Simulation summary

Task: estimate the B3LYP-D4/C-PCM result for the first intermediate in the aqueous cleavage of the Si-Si bond of SiH2(OH)-Si(SiH3)3 (a cluster model of silicon) by HF (3 further explicit waters, etchant at 1 mol/L, associative path; at this point: adduct).
Answer: Si-Si distance (bond to the leaving group) 2.366 Å, Si-F distance (new bond) 1.813 Å and angle between the new bond and the bond to the leaving group 90 degrees

Task: estimate the B3LYP-D4/C-PCM result for the second transition state in the aqueous oxidation of the Si-Si bond of SiH3-SiH3 (a cluster model of silicon) by HO2⁻ (3 further explicit waters, etchant at 1 mol/L, multistep oxidation; at this point: Si-O forms, Si-Si breaks and O-O breaks).
Answer: Si-Si distance (bond to the leaving group) 2.491 Å, magnitude of the imaginary frequency 383 cm-1, Si-O distance (forming bond) 2.613 Å and angle between the forming bond and the bond to the leaving group 40 degrees

Task: estimate the B3LYP-D4/C-PCM result for the second transition state in the aqueous cleavage of the Si-Si bond of Si(SiH3)2(OH)-SiH3 (a cluster model of silicon) by F⁻ (2 further explicit waters, etchant at 1 mol/L, associative path; at this point: Si-Si breaks).
Answer: Si-Si distance (bond to the leaving group) 3.278 Å and magnitude of the imaginary frequency 81 cm-1

Q: What does B3LYP-D4/C-PCM give for the intermediate in the aqueous oxidation of the Si-Si bond of Si(SiH3)(CH3)(OH)-SiH3 (a cluster model of silicon with carbon) by peracetic acid (3 further explicit waters, etchant at 1 mol/L, multistep oxidation; at this point: adduct)?
A: The Si-Si distance (bond to the leaving group) is 2.360 Å.

Task: estimate the B3LYP-D4/C-PCM result for the intermediate in the aqueous oxidation of the Si-Si bond of SiH2(OH)-Si(GeH3)3 (a cluster model of SiGe) by peracetic acid (3 further explicit waters, etchant at 1 mol/L, multistep oxidation; at this point: adduct).
Answer: Si-Si distance (bond to the leaving group) 2.384 Å

Task: estimate the B3LYP-D4/C-PCM result for the transition state in the aqueous oxidation of the Si-Si bond of SiH3-SiH3 (a cluster model of silicon) by H2SO5 (3 further explicit waters, etchant at 1 mol/L, its parts already together, one-step oxidation; at this point: 2 Si-O bonds form, Si-Si breaks, O-O breaks and 2 H transfers).
Answer: Si-Si distance (bond to the leaving group) 2.445 Å, magnitude of the imaginary frequency 586 cm-1, Si-O distance (forming bond) 2.042 Å and angle between the forming bond and the bond to the leaving group 71 degrees

Task: estimate the B3LYP-D4/C-PCM result for the first transition state in the aqueous cleavage of the Si-Si bond of Si(SiH3)F2-SiH3 (a cluster model of silicon) by HF with acetic acid (3 further explicit waters, etchant at 1 mol/L, its parts already together, associative path; at this point: Si-F forms and 2 H transfers).
Answer: Si-Si distance (bond to the leaving group) 2.343 Å, magnitude of the imaginary frequency 181 cm-1, Si-F distance (forming bond) 2.300 Å and angle between the forming bond and the bond to the leaving group 80 degrees

Q: What does B3LYP-D4/C-PCM give for the second intermediate in the aqueous cleavage of the Si-Si bond of Si(SiH3)2(OH)-SiH3 (a cluster model of silicon) by two HF (3 further explicit waters, etchant at 1 mol/L, its parts already together, associative path; at this point: with the bond broken and a new group on the center)?
A: The Si-Si distance (bond to the leaving group) is 4.304 Å, the Si-F distance (new bond) is 1.642 Å and the angle between the new bond and the bond to the leaving group is 109 degrees.

Q: What does B3LYP-D4/C-PCM give for the first transition state in the aqueous cleavage of the Si-Si bond of SiH2(OH)-SiF3 (a cluster model of silicon) by water (3 further explicit waters, in pure water, associative path; at this point: Si-O forms) (remark: the vibrations don't confirm a saddle)?
A: The Si-Si distance (bond to the leaving group) is 2.356 Å, the magnitude of the imaginary frequency is 28 cm-1, the Si-O distance (forming bond) is 2.821 Å and the angle between the forming bond and the bond to the leaving group is 175 degrees.

Task: estimate the B3LYP-D4/C-PCM result for the third transition state in the aqueous cleavage of the Si-Si bond of Si(OH)3-SiH3 (a cluster model of silicon) by OH⁻ (3 further explicit waters, etchant at 1 mol/L, associative path; at this point: H transfer).
Answer: Si-Si distance (bond to the leaving group) 4.080 Å and magnitude of the imaginary frequency 1005 cm-1

Task: estimate the B3LYP-D4/C-PCM result for the intermediate in the aqueous cleavage of the Si-Si bond of Si(AsH2)(SiH3)(OH)-SiH3 (a cluster model of silicon with arsenic) by water (3 further explicit waters, in pure water, direct path with no adduct; at this point: with the bond broken and a new group on the center).
Answer: Si-Si distance (bond to the leaving group) 4.115 Å

Task: estimate the B3LYP-D4/C-PCM result for the first transition state in the aqueous cleavage of the Si-Si bond of SiH2(OH)-SiH2OH (a cluster model of silicon) by HF2⁻ (3 further explicit waters, etchant at 1 mol/L, associative path; at this point: Si-F forms and 2 H transfers).
Answer: Si-Si distance (bond to the leaving group) 2.357 Å, magnitude of the imaginary frequency 136 cm-1, Si-F distance (forming bond) 2.458 Å and angle between the forming bond and the bond to the leaving group 79 degrees

Task: estimate the B3LYP-D4/C-PCM result for aqueous SiH2-SiH2 in the ring SiH2(SiH2)5 (starting structure, before any attack on the bond at the dash).
Answer: Si-Si distance (bond to the leaving group) 2.348 Å

Q: What does B3LYP-D4/C-PCM give for the first transition state in the aqueous cleavage of the Si-Si bond of Si(SiH3)(SnH3)(OH)-SiH3 (a cluster model of SiGeSn) by HF (3 further explicit waters, etchant at 1 mol/L, associative path; at this point: Si-F forms and 2 H transfers)?
A: The Si-Si distance (bond to the leaving group) is 2.343 Å, the magnitude of the imaginary frequency is 153 cm-1, the Si-F distance (forming bond) is 2.082 Å and the angle between the forming bond and the bond to the leaving group is 89 degrees.

Q: What does B3LYP-D4/C-PCM give for the first intermediate in the aqueous cleavage of the Si-Si bond of SiH2(OH)-SiH2OH (a cluster model of silicon) by HF2⁻ (3 further explicit waters, etchant at 1 mol/L, associative path; at this point: adduct)?
A: The Si-Si distance (bond to the leaving group) is 2.363 Å, the Si-F distance (new bond) is 1.819 Å and the angle between the new bond and the bond to the leaving group is 89 degrees.

Task: estimate the B3LYP-D4/C-PCM result for the third transition state in the aqueous oxidation of the Si-Si bond of Si(GeH3)(SiH3)(OH)-SiH3 (a cluster model of SiGe) by peracetic acid (3 further explicit waters, etchant at 1 mol/L, multistep oxidation; at this point: Si-O forms, Si-Si breaks, O-O breaks and 3 H transfers).
Answer: Si-Si distance (bond to the leaving group) 2.426 Å and magnitude of the imaginary frequency 460 cm-1